Simulation summary

DFT-LDA predicts that rhombohedral NaAlAg2Cl6 [R3] (under 6 GPa) has a harmonic mean of the directional hole effective masses of 2.291 m_0.
GGA-PBEsol gives tetragonal CaCoSn [P4/nmm] a total magnetic moment per atom of 0.2 μ_B/atom.
r2SCAN meta-GGA gives tetragonal MgPbP2 [I-42d] (+2.4% uniaxial strain parallel to [001]) a volume per atom of 27 A^3/atom.
Measurements on AgBiTe2 (rocksalt (B1), Fm-3m) find a band gap of 0.3 eV. GGA-PBEsol predicts that AgBiTe2 [I-42d] has a calculated lowest direct bandgap of 0.788 eV.
r2SCAN+rVV10 gives trigonal Sn2ZrS3Te3 [P3m1] an E_form of -0.7 eV per atom.
r2SCAN meta-GGA gives MnPd4Pt [C2/m] (+1% biaxial strain in the (001) plane) a total magnetic moment per atom of 0.0 μ_B/atom.
GGA-PBEsol gives tetragonal MgMnAu4Zn2 [P4/mmm] a DOS within ~0.2 eV of E_F of 0.355 states/eV per atom, a spin polarisation of the electronic states near the Fermi level of -19.66 % and a largest atomic spin magnetic moment of 3.787 Bohr magnetons.
PET-OMAD-S (machine-learned potential) predicts that tetragonal NbVO5 [P4/nmm] (-1% uniaxial strain parallel to [001]) has a volume per atom of 13 A^3/atom.
In experiments on unstrained MnAu2 (tetragonal, I4/mmm), the ordered moment is 3.04 μB (for Mn, 290 K). optPBE-vdW gives monoclinic MnAu2 [C2/m] (with the lattice vectors of MnPd2) a DOS within ~0.2 eV of E_F of 0.513 states/eV per atom and a largest atomic spin magnetic moment of 3.674 Bohr magnetons.
r2SCAN+D3(BJ) predicts that trigonal SnPtS4 [P-3m1] has a harmonic mean of the directional hole effective masses of 1.106 m_0.
MACE-MPA-0 (machine-learned potential) predicts that NbAs2 [C2/m] (started as C2/m) has a G_H of 75.55 GPa, a polycrystalline Young's modulus (Hill) of 192.3 GPa, a Voigt-Reuss-Hill Poisson ratio ν_VRH of 0.273, a longitudinal sound velocity v_l (polycrystalline) of 5.705 km s⁻¹, an aggregate shear-wave velocity V_S of 3.188 km s⁻¹ and an elastic-constant Debye temperature T_D of 402.6 K.
GGA-PBEsol gives orthorhombic WTeO6 [Cmmm] ((100)-plane biaxial strain: +0.8%) a conduction-band effective mass of 0.38 m_0.
MACE-MPA-0 (machine-learned potential) gives cubic Rb2ScRuO6 [Fm-3m] a lowest ω_opt(Γ) (< 0 if imaginary) of 121.4 cm⁻¹.
r2SCAN meta-GGA predicts that orthorhombic BaSrCd2Zn2N4 [Amm2] has an E_form of 0.0 eV per atom.
PBEsol+SOC gives MnAl [P4/mmm] (+3% uniaxial strain along [110]) a calculated VBM–CBM gap of 0.0 eV.
GGA-PBEsol predicts that ZrSeS [P-4m2] (-0.5% uniaxial strain along [100]) has a volume per atom of 24 A^3/atom.
DFT-LDA gives MnIrPt6 [I4/mmm] (+2.4% biaxial strain in the (001) plane) a total magnetic moment per atom of 0.0 μ_B/atom.
DFT-LDA predicts that cubic V4N [Pm-3m] ((110)-plane biaxial strain: -1%) has a calculated VBM–CBM gap of 0.0 eV.
r2SCAN meta-GGA predicts that triclinic ZnCdMnNbO6 [P1] (ferromagnetic) has a volume per atom of 11 A^3/atom.
r2SCAN+D4 gives Yb4P2O [I4/mmm] (remark: 4f levels left out) a harmonic mean of the directional hole effective masses of 0.533 m_0 and a median of the optical transition energies of 4.686 eV.
GGA-PBEsol predicts that rhombohedral FrCrF6 [R-3m] (opposite spins on successive (0001) layers) has a largest atomic spin magnetic moment of 0.968 Bohr magnetons and a total energy with respect to the ferromagnetically initialized calculation of 17.64 meV per Cr atom.
HISS gives Heusler TiRu2Al [Fm-3m] a DOS within ~0.2 eV of E_F of 0.623 states/eV per atom, a mean carrier speed at the Fermi energy of 4.225 10⁵ m/s, a G_H of 108.0 GPa, a polycrystalline Young's modulus (Hill) of 282.8 GPa, a second-order elastic constant C11 of 415.3 GPa and a second-order elastic constant C12 of 162.4 GPa.
OFR2 gives tetragonal VCu2Ge [I4/mmm] a DOS within ~0.2 eV of E_F of 0.836 states/eV per atom and a mean carrier speed at the Fermi energy of 3.418 10⁵ m/s.
PET-OMat-S+D3(BJ) (machine-learned potential) predicts that Ag3CuAl4Te8 [P-4] (remark: without LO-TO splitting) has an ω_max(Γ) of 336 cm⁻¹.
HSE06 hybrid DFT predicts that monoclinic Sr2Pt6Sn [C2/m] (with the lattice vectors of Sr2Ni6Sn) has a calculated VBM–CBM gap of 0.0 eV.
HSE06+D3(BJ) predicts that trigonal MoW3Se7Te [P3m1] has a calculated lowest direct bandgap of 1.521 eV and a harmonic mean of the directional hole effective masses of 1.125 m_0.
HSE06 hybrid DFT gives monoclinic K3MgZn2Sb3O12 [C2] a calculated lowest direct bandgap of 3.982 eV.
mBEEF predicts that trigonal BaFeSeO6 [P312] has a conduction-band effective mass of 3.30 m_0.
HSE06 hybrid DFT predicts that cubic NbCu7 [Fm-3m] (with the lattice vectors of CrCu7) has a calculated VBM–CBM gap of 0.0 eV.
AM05 predicts that LaN [Fm-3m] (on the lattice of ThN) has a DOS within ~0.2 eV of E_F of 0.192 states/eV per atom and a mean carrier speed at the Fermi energy of 3.688 10⁵ m/s.
DFT-LDA predicts that trigonal CdSb2 [P-3m1] has a DOS within ~0.2 eV of E_F of 0.429 states/eV per atom, a G_H of 22.76 GPa, a polycrystalline Young's modulus (Hill) of 60.26 GPa, a Voigt-Reuss-Hill Poisson ratio ν_VRH of 0.324, a longitudinal sound velocity v_l (polycrystalline) of 3.436 km s⁻¹ and an aggregate shear-wave velocity V_S of 1.754 km s⁻¹.
In experiments on CdSe (P63mc), the band gap is 1.8 eV (295 K). HSE06+D3(BJ) gives rock-salt cadmium selenide (remark: doubtful) a calculated VBM–CBM gap of 0.4 eV.